Simulation summary

| compound | space group | theory | remark | mixing enthalpy with respect to Fm$\bar{3}$m ScN and Fm$\bar{3}$m AlN [meV/atom] |
|---|---|---|---|---|
| cubic ordered Sc$_{0.25}$Al$_{0.75}$N | Pm$\bar{3}$m, cubic | r²SCAN | doubtful: it includes the strain energy of another functional's geometry | 178.3 |
| tetragonal ordered Sc$_{0.5}$Al$_{0.5}$N | P4/mmm, tetragonal | r²SCAN | doubtful: it includes the strain energy of another functional's geometry | 219.4 |
| cubic ordered Sc$_{0.75}$Al$_{0.25}$N | Pm$\bar{3}$m, cubic | revPBE | doubtful: it includes the strain energy of another functional's geometry | 120.9 |